Computed values

Cu$_3$GeTe$_4$ (I$\bar{4}$2m) by r²SCAN+rVV10 -> shear modulus 21.7 GPa, Young's modulus 58.3 GPa, Poisson ratio 0.34, density 6.23 g/cm³, hydrostatic bulk modulus 61.4 GPa, universal anisotropy index 0.78
La4PSe3 (I4/mmm) by r²SCAN+rVV10 -> electrons per atom (filled shells, La 5d) 2.1, electrons per atom (filled shells, La 4f) 0.2, band centre from the Fermi level (filled shells, La 4f) -2.37 eV, electrons per atom (filled shells, P 3p) 3.8, band centre from the Fermi level (filled shells, P 3p) -2.79 eV, electrons per atom (filled shells, Se 4p) 4.4
tungsten manganese carbide (W$_3$Mn$_3$C) (Fd$\bar{3}$m) by r2SCAN -> bulk modulus 206 GPa
Eu3(SeO3)2Cl2 (C2) by r²SCAN shifted to the HSE06 gap -> calculated onset above band gap 0.04 eV, onset of direct absorption at 10 per μm 2.66 eV, direct absorption at 589 nm 0.00 per μm, efficiency of an ideal solar cell 0.5 μm thick by direct absorption 11.9 %